| compound | symmetry | method | bare plasma frequency ωpl [eV] | rms band velocity at the Fermi level [×10⁵ m/s] | ρ0 × λ [×10⁻¹⁶ Ω m²] | minimum plasma frequency [eV] | maximum Drude plasma frequency [eV] | figure of merit ρλ along the optimal transport axis [×10⁻¹⁶ Ω m²] |
|---|---|---|---|---|---|---|---|---|
| BaIrGa3 | P-1 | r2SCAN | 1.43 | 2.97 | 81.2 | 1.16 | 1.70 | 59.4 |
| Ta3Ir4Zn | P4/mmm | r2SCAN | 6.62 | 5.89 | 7.36 | 5.79 | 7.00 | 6.41 |
| WMnB | Pnma | r2SCAN | 2.78 | 3.21 | 22.0 | 2.64 | 2.86 | 18.9 |
| Mn2Pd3Pt | Cmmm | r2SCAN | 4.56 | 5.91 | 14.8 | 3.87 | 5.17 | 12.1 |